Crystal  System  Functional  Remark  log10 of the unblocked reaction probability per gas-surface encounter at 300 °C (no blocking by the layer)
the reaction Ru(cymene)(chd)* → Ru(cymene)* + chd* on Ru(0001) precovered with 5.0 O per nm²  1.59 nm² cell, chd: 1,3-cyclohexadiene, cymene: p-cymene  harmonic transition-state theory on r2SCAN+rVV10//rev-vdW-DF2  the same calculation in rev-vdW-DF2 missed its lab check on clean surfaces' barriers; the barrier may be too high, as the path starts above the reactants' lowest state; the path may rise further; any barrier to entering the layer is left out; only an estimate, as no saddle converged; may be too fast, as any rise to the separated fragments isn't counted  -1.2
reaction Ir(MeCp)(chd)* → Ir(MeCp)* + chd* on Ir(111) precovered with 1.2 (MeCp) per nm²  1.61 nm² cell, chd: 1,3-cyclohexadiene  harmonic transition-state theory on RPBE//rev-vdW-DF2  the path may rise further; any barrier to entering the layer is left out; only an estimate, as no saddle converged; may be too fast, as any rise to the separated fragments isn't counted  -24.1
reaction MoO2(acac)2* → MoO(acac)2* + O* on Mo(110) precovered with 1.1 acac per nm²  1.75 nm² cell, acac: acetylacetonate  harmonic transition-state theory on optB88-vdW//rev-vdW-DF2  the same calculation in rev-vdW-DF2 missed its lab check on clean surfaces' barriers; the saddle has no imaginary mode on a rigid slab; the search may have missed a lower arrangement of the layer; may be too fast, as any rise to the separated fragments isn't counted  0.0